DFT results

reaction Ir(cod)(Cp)* → Ir(cod)* + (Cp)* on Ir(100), cod: 1,5-cyclooctadiene
functional: optB88-vdW//rev-vdW-DF2
remark: the same calculation in rev-vdW-DF2 missed its lab check; DFT didn't follow the whole path
activation barrier from the adsorbed reactant: 0.22 eV
energy of the transition state relative to the gas-phase reactant: -1.50 eV

RuSi (ruthenium monosilicide) (Pm-3m), vacancy-mediated titanium diffusion, substitutional on the Ru site, paired with V_Ru
functional: DFT (r2SCAN)
remark: this method missed its lab check; an upper bound; sensitive to the numerical settings
activation energy of diffusion at a fixed vacancy concentration: 3.64 eV

clean m-HfO2(001), Cl atom (bonded to Al, and to 2 Hf of the surface; Cl-Al 2.39 Å, Cl-surface Hf 2.53 to 2.80 Å) of intact adsorbed AlCl3, adsorbed at a surface density of 0.95 × 10¹⁴ per cm²
functional: r²SCAN ΔSCF on r²SCAN+rVV10 geometries
remark: its lab check passed, but had no case like this; the surface is metastable, as it has a lower form; at best metastable, as a reacted form is lower
core-level Cl 2p3/2 binding energy (from the vacuum level of the adsorbate-free surface, calibrated to one measured line): 204.76 eV

[Ba(C4H4O6)(H2O)6] (solvent: water), tricapped trigonal prismatic, singlet, ligand bound by 2 alcohol OH and 1 carboxyl O, protonated at coordinated alcohol O ×2; ligand, in any protonation state: L-tartrate
functional: ωB97M-V/SMD//B3LYP-D4 with 12 explicit outer waters
total intrinsic atomic orbital charge on the outer waters: -0.02 e

Mo (molybdenum) (Im-3m), ordered Ta-for-Mo substitution (1 per 16 Mo sites), Mo15Ta (Pm-3m), neutral cell, [100] uniaxial tension with lateral and shear stresses relaxed
functional: RPBE
remark: not checked against measurements; earlier instabilities weren't tested
ideal tensile strength (first peak of the true stress): 27.1 GPa
engineering tensile strain at the peak stress: 12.5 %

CH2NH* dissociation to CH2* + NH* on NiAl(100)-Al
functional: RPBE//rev-vdW-DF2
remark: not checked against measurements
reaction energy (each species adsorbed separately): -0.44 eV

CO* elimination from Rh(acac)(CO)2* to Rh(acac)(CO)* on Rh(211) precovered by 5.6 Al per nm², 1.78 nm² cell, acac: acetylacetonate
functional: RPBE//rev-vdW-DF2
remark: it may split as it lands
activation barrier from the adsorbed reactant: 0.40 eV

In3AlAs4 (P-43m), interstitial Ag, an ordered alloy
functional: hybrid DFT (HSE06)
distance from the Ag atom to its nearest neighbour, As (charge +1): 2.65 Å

H-terminated Ge(100)-(2×1), one H per dimer atom, after substituting Br for 4.7 H per nm², reaction H(surface) + 1/2 Br2(g) → Br(surface) + 1/2 H2(g), cell area 1.28 nm²
functional: r²SCAN+rVV10
remark: this method missed its lab check on metals
mean reaction energy (from zero up to this coverage): -1.35 eV

interstitial hydrogen in amorphous indium gallium zinc oxide (In:Ga:Zn = 1:1:2), sample #6, 162 atoms
functional: DD-PBE0 + transition-state theory with r²SCAN prefactors
remark: a learned potential made the glass; the activation energy is too high, to judge by measurements
activation energy of the defect's diffusivity (charge +1, 100 to 400 °C): 1.13 eV
log10 of the diffusivity's Arrhenius prefactor in cm²/s (charge +1, 100 to 400 °C): -1.7

α-cristobalite SiO2(101) with 4.9 single silanols per nm², band of the Ru-C stretch of CH bonded to two C and Ru (one mode per cell) at the reacting site before the step O-Ru(C5H5)* + HCOOH → O-Ru(O2CH)* + CpH (earlier: RuCp2 binds at O-H and loses Cp as CpH), 1.6 nm² cell
functional: DFT (PBEsol)
mean length of the stretching bonds: 2.075 Å

Si(111), with one H on each top Si atom, after adsorbing 5.2 HF per nm², 1.15 nm² cell
functional: r²SCAN+rVV10
remark: a rebuilt layer, which a real surface needn't reach
mean Bader charge before the modification (lifted surface Si bonded to 3 F of the added atoms): -0.01 e
mean Bader charge after the modification (lifted surface Si bonded to 3 F of the added atoms): 2.13 e
mean length of the intact back bonds to Si before the modification (lifted surface Si bonded to 3 F of the added atoms): 2.346 Å
mean length of the intact back bonds to Si after the modification (lifted surface Si bonded to 3 F of the added atoms): 2.334 Å

gas-phase formation of TaH2(CH3)3 and BH2Cl from TaH(CH3)3Cl and BH3 via ligand exchange
functional: ωB97X-D3(BJ)
Ta-Cl distance (reacting bond in the first reactant): 2.30 Å
Ta-Cl Mayer bond order (reacting bond in the first reactant): 1.09
Hirshfeld charge on the Ta in the first reactant: 0.65 e
B-H distance (reacting bond in the second reactant): 1.20 Å
B-H Mayer bond order (reacting bond in the second reactant): 0.98
Hirshfeld charge on the B in the second reactant: 0.18 e

W2C (ditungsten carbide) (P-31m), diffusion of interstitial rhenium
functional: PBEsol on r²SCAN geometries
remark: not checked against measurements
migration barrier (within the (001) plane): 0.61 eV
migration barrier (in all three dimensions): 1.66 eV
solution energy at the highest saddle (against bulk Re): 6.80 eV

monoclinic gallium oxide, Hf_Ga-Vac_Ga complex, Ga sites: CN = 4 to O, d_avg = 1.84 Å, and CN = 4 to O, d_avg = 1.84 Å, M = 1 μB (q = +1), 2 μB (q = 0), metastable at q = +1
functional: DD-r²SCAN
remark: it has rearranged away from the named sites; one charge is never the lowest (negative U); may be a broken-symmetry spin state; its two charges lie on unlike sites
mass-weighted displacement ΔQ between the charge states (+1/0): 2.95 amu^½ Å
largest displacement of an atom between the charge states (+1/0): 0.21 Å

alpha-gallium nitride, point defect Re_Ga, charge +2, spin 1, about C3v symmetry, nucleus: Ga with 4 N at 1.92 to 2.02 Å, 3.25 Å from the atom with the most spin, mean of 6 alike
functional: hybrid DFT (HSE06)
remark: the isotropic part lacks core polarization
isotropic ⁶⁹Ga hyperfine coupling a: 36.7 MHz
axial ⁶⁹Ga hyperfine coupling b (A∥ = a + 2b): 3.30 MHz

the reaction SiI3OCH3* → CH3O* + SiI3* on Si-terminated HfSi(210) (axes b < c < a)
functional: optB88-vdW//rev-vdW-DF2
remark: not checked against measurements; an adsorbate has partly split
reaction energy (each species adsorbed separately): -0.64 eV

reaction SiH3CH3* → CH3* + SiH3* on Co/Si-terminated CoSi(100) precovered with 8.5 Cl per nm², A = 1.17 nm²
functional: harmonic transition-state theory on optB88-vdW//rev-vdW-DF2
remark: the same calculation in rev-vdW-DF2 missed its lab check on clean surfaces' barriers; the surface itself rearranges; the saddle has no imaginary mode on a rigid slab; the layer rearranges into a higher form than its reference, and a lower one may exist
log10 of the forward rate constant in s⁻¹ (200 °C): -25.4
log10 of the forward rate constant in s⁻¹ (300 °C): -19.4
log10 of the forward rate constant in s⁻¹ (400 °C): -15.2
log10 of the backward rate constant in s⁻¹ (300 °C, per site at unit coverages): -1.9

gaseous BCl2(hmds), name: (bis(trimethylsilyl)amino)dichloroborane
functional: PBE0-D3(BJ)//ωB97X-D3(BJ)
remark: not checked against measurements; the ion is at best metastable; a dipole-bound anion wouldn't show in this basis
adiabatic electron affinity: 0.13 eV

(Ti, C)-codoped zb-Al0.67Sc0.33N (Ti on 8.33% of cation sites, C on 8.33% of anion sites), unstressed, disorder represented by a single Al28Sc16Ti4C4N44 quasirandom cell
functional: DFT (r2SCAN)
remark: not checked against measurements
energy relative to the wurtzite phase: 126.8 meV per formula unit

Nb2O5 (amorphous), reaction Nb-O + CH3OH → Nb-OCH3 + H-O of one molecule with one Nb-O bond, at a typical Nb–O–Nb linkage of 136°, breaking bond 1.83 Å, target Nb bonded to 5 O, leaving O to 2 Nb
functional: r²SCAN on r²SCAN+rVV10 geometries
remark: the same calculation in r2SCAN+rVV10 missed its lab check on reaction energies; a learned potential made the glass; other bonds change too; the search is unsure in glasses with a metal; the attacked bond doesn't fully break; includes a lasting rearrangement of the glass; the search may have missed a lower form
reaction energy (from the free gas and the empty glass, negative if favourable): 0.32 eV

rearranged form of amorphous InGaZnO4 with OH, after adsorbing 6.9 HCl per nm², removal of one surface atom as GaCl3(g), 1.16 nm² cell
functional: RPBE//r²SCAN+rVV10
remark: not checked against measurements; a rebuilt layer, which a real surface needn't reach; an upper bound; one patch of a glass that a learned potential made
removal energy (at the easiest site found, with any ligands taken from the surface): 1.83 eV

bare tetragonal SrTiO3(001), SrO-ended, ordered monolayer of the phosphonic acid C10H6F17O3P (R-PO(OH)2 → RPO3H* + H*, R = 1H,1H,2H,2H-perfluorodecyl, H* on a surface anion), molecular coverage 3.3 nm⁻², 1 per periodic cell
functional: rev-vdW-DF2
remark: this kind of calculation missed its lab check; protons moved, so the layer isn't quite the equation's product; includes a rearrangement of the surface
monolayer thickness (from the uncoated surface's top atom to the molecules', not counting H): 14.9 Å

reaction 2 Ni(EtCp)2(g) + SiH3Cl(g) → Ni2Si(s) + 4 cyclo[C(CHCH3)CHCHCHCH](g) + 3 H2(g) + HCl(g)
functional: RPBE//rev-vdW-DF2
remark: this method missed its lab check, putting depositions too far uphill
electronic reaction energy: 1.25 eV
reaction free energy with each gas at 1 bar (200 °C): -2.69 eV
reaction free energy with each gas at 1 bar (300 °C): -3.38 eV
reaction free energy with each gas at 1 bar (400 °C): -4.07 eV

amorphous Ga-Zn-O with Ga:Zn = 2:1, Ga atom (bonded to 4 O; to 5 O without the defect; 3.42 Å from the defect) at an O vacancy (charge +2; the missing O was bonded to 2 Ga and 1 Zn; nearest metals Ga at 2.3 Å, Ga at 2.5 Å, Ga at 2.6 Å, Zn at 3.1 Å and Ga at 3.4 Å)
functional: DFT (r2SCAN)
remark: not checked against measurements; a learned potential made the glass; without the cell's charged background, about 0.2 eV higher per unit of positive charge; with the core hole its sign may differ
initial-state Ga 1s binding-energy shift (relative to its element's mean in the defect-free film): 0.10 eV
initial-state Ga 1s binding-energy shift (relative to the same atom without the defect): -0.05 eV

H interstitial in an amorphous Sn-Zn mixed oxide (Sn:Zn = 1:2 by moles of metal), sample #5, 154 atoms
functional: hybrid DFT (HSE06)
remark: a learned potential made the glass; the activation energy is too high, to judge by measurements on In-Ga-Zn oxides
long-range migration barrier from the deepest site (charge +1): 1.22 eV

layered hexagonal (held flat) AlN with Mg on 25% of the cation sites and Zr on 25% of the cation sites, with the dopants filling whole columns along c, Al24Mg12Zr12N48 supercell, zero stress
functional: DFT (PBEsol)
remark: not checked against measurements
energy relative to the wurtzite phase: 40.0 meV per formula unit

Rh(C2H4)2* → Rh(C2H4)* + C2H4* step on a mixed Al/Rh-terminated RhAl(110) slab carrying 4.0 co-adsorbed Al(CH3) per nm², A = 1.01 nm²
functional: harmonic transition-state theory on RPBE//rev-vdW-DF2
remark: the layer rearranges into a lower form than its reference
log10 of the backward rate constant in s⁻¹ (300 °C, per site at unit coverages): 3.2

wurtzite AlN (P63mc), Ge on Al's site next to Zr on Al's site, charge -1, spin 1/2, about Cs symmetry, nucleus: Zr with 4 N at 2.01 to 2.28 Å and 1 Ge at 2.60 Å, part of the defect and with the most spin
functional: PBEsol on HSE06 geometries
remark: hardly checked against measurements for such a metal; the orbital term is left out, and may be large; the isotropic part lacks core polarization
axial ⁹¹Zr hyperfine coupling b (A∥ = a + 2b): 13.2 MHz

zincblende gallium arsenide (F-43m), Te_As-Vac_Ga complex, net spin moment: 1 μB for charge -1, 0 μB for charge -2
functional: HISS
mass-weighted displacement ΔQ between the charge states (-1/-2): 3.88 amu^½ Å
largest displacement of an atom between the charge states (-1/-2): 0.31 Å

protolytic elimination of HCl from Ta(NH2)3Cl2 + NH3 to form Ta(NH2)4Cl in the gas phase
functional: transition-state theory with Eckart tunneling on r²SCAN-D4//ωB97X-D3(BJ)
remark: the same calculation in ωB97M-V missed its lab check on rates
log10 of the rate constant in cm³ molecule⁻¹ s⁻¹ (100 °C, high-pressure limit): -19.6
log10 of the rate constant in cm³ molecule⁻¹ s⁻¹ (200 °C, high-pressure limit): -17.7
log10 of the rate constant in cm³ molecule⁻¹ s⁻¹ (300 °C, high-pressure limit): -16.7
log10 of the rate constant in cm³ molecule⁻¹ s⁻¹ (400 °C, high-pressure limit): -16.2

hydroxylated anatase TiO2(001) slab with 4.7 terminally bound OH per nm² of surface, C atom (bonded to 3 H and C) of intact adsorbed Si(nPr)(OMe)3, adsorbed at a surface density of 0.78 × 10¹⁴ per cm²
functional: r²SCAN ΔSCF on r²SCAN+rVV10 geometries
remark: not checked against measurements; the real surface's full reconstruction is left out
core-level C 1s binding-energy shift (relative to C bonded to 3 H and C in gaseous Si(nPr)(OMe)3): -0.24 eV
initial-state part of the C 1s shift (relative to C bonded to 3 H and C in gaseous Si(nPr)(OMe)3): 0.66 eV
final-state (screening) part of the C 1s shift (relative to C bonded to 3 H and C in gaseous Si(nPr)(OMe)3): -0.90 eV